Calculated properties

reaction Ta((CH3)3CN)(N(CH3)2)2(NH)* → Ta((CH3)3CN)(N(CH3)2)2N* + H* on N-terminated ε-TaN(10-11) / rev-vdW-DF2 (remark: this method puts whole depositions too far uphill) / reaction energy (each species adsorbed separately): -0.91 eV
clean hexagonal La2O3(0001), surface O atom (bonded to 4 La; 1.0 Å below the adsorbate-free surface's top heavy atom) beside the adsorbed product of the step Hf(NMe2)4 → Hf(NMe2)3* + NMe2*, adsorbate coverage of 0.83 per nm² / r2SCAN ΔSCF on r2SCAN+rVV10 geometries (remark: its lab check passed, but had no case like this; the product may have lower forms; a little less sure, as it converged slowly) / core-level O 1s binding energy (from the vacuum level of the adsorbate-free surface, calibrated to one measured line): 532.98 eV
Fe diffusion along the Σ5(310)[001] STGB in fcc Cu / DFT (PBEsol) (remark: the same calculation in r2SCAN missed its lab check) / activation energy including any defect formation (along [001]): 0.84 eV / activation energy including any defect formation (along [1-30]): 1.21 eV / activation energy in the easiest direction minus the bulk's: -1.33 eV / activation energy in the easiest direction minus the bulk's, plus the segregation energy: -1.44 eV
indium zinc oxide (amorphous, 5 In per 1 Zn), O atom (bonded to 4 In; 3.73 Å from the defect) at interstitial H (charge -1; as a hydroxyl; nearest metals Zn at 2.1 Å, In at 2.5 Å, In at 2.5 Å, In at 2.6 Å and In at 3.2 Å) / DFT (r2SCAN) (remark: such values missed their lab check; a learned potential made the glass; it may ionize in a larger cell; metals trap two of the electrons, and in HSE06 such forms are almost never as stable as charge +1) / quadrupole coupling C_Q of ¹⁷O: 1.25 MHz / field-gradient asymmetry η: 0.30
non-crystalline Si3N4 with 4.3 surface NH2 and 4.3 surface NH per square nanometer, reaction N-H* + RuCpEt(CO)2 → N-RuEt(CO)2* + CpH (RuCpEt(CO)2 = dicarbonyl(cyclopentadienyl)(ethyl)ruthenium), surface cell area 1.16 nm², p = 10 Pa / transition-state theory on ωB97M-V//r2SCAN+rVV10 (remark: r2SCAN+rVV10 missed its lab check on sticking probabilities; a higher saddle may lie on the way; its edge-sharing tetrahedra may be unusually reactive; one patch of a glass that a learned potential made; the slab has a lower form) / Arrhenius activation energy of the reaction from the adsorbed state (250 °C): 2.01 eV / log10 of the rate constant of the reaction from the adsorbed state in s⁻¹ (250 °C): -7.3 / log10 of the reverse rate constant in s⁻¹ (250 °C): 6.7 / log10 of the reaction probability per collision (250 °C): -17.6
Al(CH3)2F adsorbed on the Rh(211) surface / r2SCAN+rVV10//rev-vdW-DF2 (remark: the same calculation in rev-vdW-DF2 missed its lab check; some starts fell apart, so it may be short-lived; the slab's lower magnetic state isn't used) / adsorption energy (negative if bound): -2.77 eV / formation energy (against Al(s), CH4(g), HF(g) and H2(g)): -2.77 eV
indium gallium oxide (amorphous, 3 In per 1 Ga), O atom (bonded to 2 In and 1 Ga; 3.22 Å from the defect) at interstitial H (charge +1; as a hydroxyl; nearest metals Ga at 2.4 Å, In at 2.5 Å, Ga at 2.5 Å, In at 2.6 Å and In at 3.3 Å) / DFT (r2SCAN) (remark: such values missed their lab check; a learned potential made the glass; the sign means little, as η is near 1) / quadrupole coupling C_Q of ¹⁷O: -3.95 MHz / field-gradient asymmetry η: 0.98
InGaZnO4 (amorphous), O atom (bonded to 2 In and 2 Zn; 3.52 Å from the defect) at an O vacancy holding one H (charge +1; as H on metal; the missing O was bonded to 2 In, 1 Ga and 1 Zn; nearest metals Ga at 1.7 Å, In at 2.4 Å, Zn at 2.6 Å, In at 2.8 Å and Zn at 3.2 Å) / LAK on r2SCAN geometries (remark: such values missed their lab check; a learned potential made the glass) / quadrupole coupling C_Q of ¹⁷O: -3.02 MHz
Hf-doped rocksalt GaN with Hf on 12.5% of cation sites and charge-compensating cation vacancies on 4.17%, zero external stress, random alloy modelled by one Ga40Hf6N48 SQS / r2SCAN+rVV10 / volume per cation site: 19.50 Å³
CH3CH(C)NCHCNCCH adsorbed on the Ni(111) surface / rev-vdW-DF2 / shortest bond from adsorbate C to surface Ni: 1.83 Å / shortest bond from adsorbate N to surface Ni: 1.90 Å / longest C-C bond length within the adsorbate: 1.53 Å / longest C-N bond length within the adsorbate: 1.49 Å
MoF3Cl⁺ + Cl + 2e⁻ channel in electron ionization of gaseous MoF3Cl2 / r2SCAN-D4//ωB97X-D3(BJ) (remark: not checked against measurements) / thermochemical threshold energy at 0 K: 11.81 eV
monoclinic (P21/c) ZrO2 with La on 6.25% of the cation sites and Nb on 6.25% of the cation sites, clamped to the polar phase's (001) plane at +2% biaxial strain, in its own lowest orientation, one quasi-random Zr28La2Nb2O64 cell / DFT (LDA) (remark: not checked against measurements) / calculated band gap (counting any defect levels): 3.05 eV
w-AlN:Sc with Sc at 12.5% of cation sites, zero external stress, random alloy modelled by one Al42Sc6N48 SQS / r2SCAN+rVV10 (remark: this method missed its lab check) / electromechanical coupling kt²: 10.7 %
electron-impact fragmentation of NbI5 gas into the cation NbI4⁺ and the atomic anion I⁻ / B2GP-PLYP-D3(BJ)//ωB97X-D3(BJ) (remark: not checked against measurements) / thermochemical threshold energy at 0 K: 5.58 eV
Li-P co-doped wurtzite AlN with 16.7% Li and 16.7% P on the cation sites, fully relaxed, single Al32Li8P8N48 SQS, single domain / DFT (r2SCAN) (remark: the same calculation in r2SCAN+rVV10 missed its lab check) / piezoelectric constant d33: 7.2 pm/V / piezoelectric constant d31: -2.2 pm/V / piezoelectric constant d15: -1.7 pm/V / piezoelectric constant d33,f of a clamped film (along c): 5.79 pm/V
TiSi2 (No. 70), interstitial C (C_i), in equilibrium with CH4 and H2 at 1 bar each, compound phases excluded / PBEsol on rescaled r2SCAN geometries (remark: not checked against measurements) / log10 of the solubility in C atoms per host atom (100 °C): -32.7 / log10 of the solubility in C atoms per host atom (400 °C): -15.8 / log10 of the solubility in C atoms per host atom (800 °C): -7.7